BaIrSb2 (R-3m)
functional: r2SCAN+rVV10
unscreened intraband plasma energy: 3.36 eV
minimum Drude plasma frequency over polarization directions: 2.86 eV
energy of the lowest-lying plasmon: 13.09 eV
solar absorptivity of the opaque material: 59 %
daylight transmission at 10 nm thickness: 37 %
spectral width of the hyperbolic regime: 0.00 eV

CaMgRh$_{2}$Ge$_{2}$ (P4mm)
functional: r²SCAN
unscreened intraband plasma energy: 3.73 eV
minimum Drude plasma frequency over polarization directions: 3.64 eV
energy of the lowest-lying plasmon: 15.50 eV
solar absorptivity of the opaque material: 49 %
daylight transmission at 10 nm thickness: 29 %
spectral width of the hyperbolic regime: 0.00 eV

AgPd$_{3}$O$_{6}$ (Cmmm)
functional: r²SCAN
unscreened intraband plasma energy: 1.85 eV
minimum Drude plasma frequency over polarization directions: 1.49 eV
energy of the lowest-lying plasmon: 8.37 eV
solar absorptivity of the opaque material: 57 %
daylight transmission at 10 nm thickness: 29 %
spectral width of the hyperbolic regime: 0.06 eV

Pd2CuAu3In3 (P-62m)
functional: r²SCAN
unscreened intraband plasma energy: 6.38 eV
minimum Drude plasma frequency over polarization directions: 6.10 eV
energy of the lowest-lying plasmon: 10.27 eV
localised surface plasmon Q factor (−ε$_{1}$/ε$_{2}$) for 633 nm light: 1.7
solar absorptivity of the opaque material: 25 %
daylight transmission at 10 nm thickness: 40 %

Mg2PtBi (P4/mmm)
functional: r²SCAN
unscreened intraband plasma energy: 7.69 eV
minimum Drude plasma frequency over polarization directions: 6.53 eV
energy of the lowest-lying plasmon: 12.05 eV
localised surface plasmon Q factor (−ε$_{1}$/ε$_{2}$) for 633 nm light: 1.5
solar absorptivity of the opaque material: 20 %
daylight transmission at 10 nm thickness: 31 %

FeCuP$_{6}$ (C2/m)
functional: r²SCAN
unscreened intraband plasma energy: 2.13 eV
minimum Drude plasma frequency over polarization directions: 1.57 eV
solar absorptivity of the opaque material: 53 %
daylight transmission at 10 nm thickness: 25 %
spectral width of the hyperbolic regime: 0.00 eV
average interband ε₂ between 800 and 2500 nm: 19

Cu$_{7}$Ag (Cmmm)
functional: r²SCAN
unscreened intraband plasma energy: 8.86 eV
minimum Drude plasma frequency over polarization directions: 8.75 eV
localised surface plasmon Q factor (−ε$_{1}$/ε$_{2}$) for 633 nm light: 1.4
solar absorptivity of the opaque material: 18 %
daylight transmission at 10 nm thickness: 41 %
average interband ε₂ between 800 and 2500 nm: 1.5

Y$_{5}$ZrBi$_{6}$ (C2/m)
functional: r2SCAN+rVV10
unscreened intraband plasma energy: 2.87 eV
minimum Drude plasma frequency over polarization directions: 2.76 eV
energy of the lowest-lying plasmon: 15.15 eV
solar absorptivity of the opaque material: 58 %
daylight transmission at 10 nm thickness: 29 %
spectral width of the hyperbolic regime: 0.00 eV